Calculated properties

| formula | symmetry | method | result |
|---|---|---|---|
| FrZnI3 | Cmc21 | r2SCAN+rVV10 | E_form -1.1 eV/atom |
| GdAuIn | P-62m | r2SCAN | bare plasma frequency ωpl 2.59 eV; rms electron group velocity at EF 4.07 ×10⁵ m/s; λ × ρ0 33.7 ×10⁻¹⁶ Ω m²; minimum plasma frequency 1.78 eV; ħω_p (max) 3.72 eV; ρλ along the most favorable axis 17.7 ×10⁻¹⁶ Ω m² |